Computed values

Formula; Functional; Remark; Solute segregation energy from the preferred site in bulk copper (negative for binding) [eV]
Mg diffusion along the Σ5 (001) twist grain boundary in fcc Cu; DFT-PBEsol; the same calculation in r2SCAN missed its lab check; -0.49